When TlFeCl4 [#146] is calculated with r2SCAN+U+rVV10, the magnetic moment is 0.0 Bohr magnetons per atom. When NaLi2Mg2H7 [#139] is calculated with r²SCAN, the magnetic moment is 0.0 Bohr magnetons per atom.